Computed values

At the r2SCAN+D3(BJ) level, AuBiCl4 (space group Cmmm) (remark: doubtful: it includes the strain energy of another functional's geometry) shows an enthalpy of formation of -0.76 eV per atom. At the revTPSS level, Na3NbS4 (space group I-43m) shows an enthalpy of formation of -1.12 eV per atom. According to SevenNet-0 (machine-learned potential), LiAg2F6 (space group P321) has an enthalpy of formation of -1.44 eV per atom. According to PET-OMat-S (machine-learned potential), NiW (space group R-3m) has an enthalpy of formation of 0.25 eV per atom. According to DFT-PBE, ordered InP0.5As0.5 (space group R3m) has an enthalpy of formation of -0.23 eV per atom. At the PET-OMat-S (machine-learned potential) level, ScGe2GaTe5 (space group P3m1) (remark: doubtful: it includes the strain energy of another functional's geometry) shows an enthalpy of formation of -0.42 eV per atom. At the MACE-MPA-0 (machine-learned potential) level, BaPbHf2O6 (space group I4mm) shows an enthalpy of formation of -3.13 eV per atom. At the PBE+D3(BJ) level, NbTiS4 (space group P-6m2) shows an enthalpy of formation of -1.21 eV per atom. According to PBE+D3, Zn4SSe3 (space group Cm) (remark: doubtful: it includes the strain energy of another functional's geometry) has an enthalpy of formation of -0.73 eV per atom. At the PET-MAD-S 1.6 (machine-learned potential) level, moissanite-6H (silicon carbide) (starting from P63mc structure 2) shows an enthalpy of formation of -0.34 eV per atom. Experimentally, it has a formation enthalpy of -65.2 kJ/mol (6H, 298 K). At the r2SCAN+rVV10 level, SnSi2CGe2 (space group P3m1) shows an enthalpy of formation of 0.36 eV per atom. According to DFT (LDA), Co3Ni3Sn4S4 (space group Cm) (remark: doubtful: it includes the strain energy of another functional's geometry) has an enthalpy of formation of -0.42 eV per atom. At the DFT-PBE level, FeNiF4 (space group Cmmm) shows an enthalpy of formation of -1.81 eV per atom. At the DFT-PBE level, Pt5PdGe2Si (space group Amm2) (remark: doubtful: it includes the strain energy of another functional's geometry) shows an enthalpy of formation of -0.48 eV per atom. At the TPSS level, In3Ga2AlSb6 (space group P3m1) (remark: doubtful: it includes the strain energy of another functional's geometry) shows an enthalpy of formation of -0.06 eV per atom. At the PBE+D3(BJ) level, AlB7P8 (space group Imm2) shows an enthalpy of formation of 0.18 eV per atom. According to SevenNet-0 (machine-learned potential), HgZn7S6Te2 (space group P3m1) has an enthalpy of formation of -0.59 eV per atom. At the DFT-PBE level, Cs2Se (space group Pnma) (started as Pnma) (remark: doubtful: it includes the strain energy of another functional's geometry) shows an enthalpy of formation of -1.05 eV per atom. At the DFT-PBEsol level, TaNb3As2N2 (space group Cm) shows an enthalpy of formation of -0.79 eV per atom. According to DFT-PBEsol, Ru5Co2MnNi2 (space group P4/mmm) has an enthalpy of formation of 0.27 eV per atom. At the rSCAN level, ordered Sn0.25Si0.75O2 (space group P2/m) (remark: doubtful: it includes the strain energy of another functional's geometry) shows an enthalpy of formation of -2.57 eV per atom. At the SevenNet-0 (machine-learned potential) level, Fe2Pt3MnNi2 (space group Pmm2) (remark: not the ground state) shows an enthalpy of formation of -0.11 eV per atom. According to DFT (LDA), MoSiC2 (space group P3m1) (remark: doubtful: it includes the strain energy of another functional's geometry) has an enthalpy of formation of 0.29 eV per atom. At the PET-OMAD-S (machine-learned potential) level, AlB3As4 (space group Imm2) (remark: doubtful: it includes the strain energy of another functional's geometry) shows an enthalpy of formation of 0.21 eV per atom. At the PBE+U level, KNi2F7 (space group Cmmm) shows an enthalpy of formation of -2.09 eV per atom. According to MACE-MPA-0 (machine-learned potential), Ga4Al3As7 (space group Cm) has an enthalpy of formation of -0.41 eV per atom. According to DFT (r2SCAN), ordered Si0.5Sn0.5 (space group Fm-3m) (remark: doubtful: it includes the strain energy of another functional's geometry) has an enthalpy of formation of 0.44 eV per atom. According to DFT-PBEsol, Ag2Br3 (space group R-3c) has an enthalpy of formation of -0.38 eV per atom. According to DFT-PBE, La3FeO6 (space group P3m1) has an enthalpy of formation of -2.73 eV per atom. According to PBE+D3(BJ), ScVI6 (space group P-31m) has an enthalpy of formation of -1.15 eV per atom. At the DFT (r2SCAN) level, ordered SnS0.5Se0.5 (space group Cm) (remark: doubtful: it includes the strain energy of another functional's geometry) shows an enthalpy of formation of -0.46 eV per atom. According to DFT-PBE, BSbO4 (space group P6422) has an enthalpy of formation of -1.48 eV per atom.